Computed values

compound & symmetry & system & functional & density of states N(E) averaged over approximately E$_F$ ± 0.4 eV [states/eV per atom] \\
\hline
W$_2$Si$_3$C$_5$ & Imm2, No. 44 & - & PBEsol & 0.378 \\
Ca$_2$Rh$_3$Zn & R$\bar{3}$m, No. 166 & neutral Zn-on-Rh antisite (ZnRh), 24-atom cell & r²SCAN+SOC & 0.660 \\